With HSE06 on r2SCAN geometries, we obtain for Ge (Fd-3m) with Pb on 0.781% of the Ge sites (3.4×10²⁰ cm⁻³) (periodic array of neutral dopants, at the undoped r2SCAN lattice, no spin-orbit coupling, conduction band edge taken at L) (remark: not checked against measurements) an energy of the conduction valley at Γ relative to the band edge (undoped host) of -0.041 eV, a change on doping in the energy of the conduction valley at Γ relative to the band edge of 0.004 eV, an energy of the conduction valley at 0.81 of the way from Γ to X relative to the band edge (undoped host) of 0.322 eV and a change on doping in the energy of the conduction valley at 0.81 of the way from Γ to X relative to the band edge of -0.003 eV.

With LAK on r2SCAN geometries, we obtain for GaAlAs2 (P-4m2) with Cd on 3.12% of the Al sites (3.4×10²⁰ cm⁻³) (ordered alloy, periodic array of neutral dopants, at the undoped r2SCAN lattice, no spin-orbit coupling) (remark: not checked against measurements) an energy of the conduction valley at Γ relative to the band edge (undoped host) of 0.144 eV, a change on doping in the energy of the conduction valley at Γ relative to the band edge of -0.006 eV, an energy of the conduction valley at 0.94 of the way from Γ to M relative to the band edge (undoped host) of 0.248 eV and a change on doping in the energy of the conduction valley at 0.94 of the way from Γ to M relative to the band edge of 0.011 eV.